We ran DFT (r2SCAN) on a (110)-oriented Al surface (d_slab = 11.4 Å) and found that its average DOS within approximately ±0.2 eV of the Fermi level is 0.433 states/eV per atom. When a (010)-oriented ordered W0.5Mo0.5Ge0.5Si1.5 surface in Amm2, No. 38 (d_slab = 6.8 Å) is calculated with DFT (r2SCAN), the average DOS within approximately ±0.2 eV of the Fermi level is 0.608 states/eV per atom. When a (11-20)-oriented Cu2Pt surface in P-3m1, No. 164 (d_slab = 4.0 Å) is calculated with DFT (PBE), the average DOS within approximately ±0.2 eV of the Fermi level is 0.842 states/eV per atom. We ran PW91 on the (110) surface of Ta in Im-3m (11.7 Å film) and found that its average DOS within approximately ±0.2 eV of the Fermi level is 1.373 states/eV per atom. When Cu2Ge2La in I4/mmm, No. 139 is calculated with rev-vdW-DF2, the average DOS within approximately ±0.2 eV of the Fermi level is 0.274 states/eV per atom. When the (110) surface of L10 FeNi in P4/mmm (3.5 Å film) is calculated with DFT (r2SCAN), the average DOS within approximately ±0.2 eV of the Fermi level is 0.896 states/eV per atom, the spin polarization near the Fermi level is -66.15 % and the maximum site-projected spin moment is 3.110 Bohr magnetons. We ran AM05 on a (001)-oriented Bi2Ca surface in Cmcm, No. 63 (d_slab = 6.8 Å) (remark: doubtful) and found that its average DOS within approximately ±0.2 eV of the Fermi level is 0.962 states/eV per atom. When a (111)-oriented Ni surface (d_slab = 16.0 Å) is calculated with DFT (PBEsol), the average DOS within approximately ±0.2 eV of the Fermi level is 1.724 states/eV per atom, the spin polarization near the Fermi level is -80.18 % and the maximum site-projected spin moment is 0.653 Bohr magnetons. When a (11-20)-oriented CoOPdSe surface in R3m, No. 160 (d_slab = 4.8 Å) is calculated with DFT (PBE), the average DOS within approximately ±0.2 eV of the Fermi level is 1.071 states/eV per atom. When a (010)-oriented ordered Hf0.5ZrTi0.5N surface in Amm2, No. 38 (d_slab = 15.2 Å) is calculated with optB88-vdW, the average DOS within approximately ±0.2 eV of the Fermi level is 0.753 states/eV per atom. When a (110)-oriented BiPPd2Sr surface in I4mm, No. 107 (d_slab = 4.4 Å) is calculated with DFT (r2SCAN), the average DOS within approximately ±0.2 eV of the Fermi level is 0.511 states/eV per atom. When L12 Cu3Au in Pm-3m is calculated with DFT (PBE), the average DOS within approximately ±0.2 eV of the Fermi level is 0.314 states/eV per atom. When CoGeNiSi in Pmm2, No. 25 is calculated with DFT (PBEsol), the average DOS within approximately ±0.2 eV of the Fermi level is 0.520 states/eV per atom and the average vF is 3.147 10⁵ m/s. When a (100)-oriented CuTaZr surface in I4mm, No. 107 (d_slab = 5.8 Å) is calculated with r2SCAN+SOC, the average DOS within approximately ±0.2 eV of the Fermi level is 1.007 states/eV per atom. When a sheet of 2H-LaBr2 in P63/mmc (4 layers) is calculated with r2SCAN+D3(BJ), the average DOS within approximately ±0.2 eV of the Fermi level is 1.448 states/eV per atom. When the (10-10) surface of MgAu2Al in P63/mmc (11.5 Å film) is calculated with DFT (PBE), the average DOS within approximately ±0.2 eV of the Fermi level is 0.347 states/eV per atom.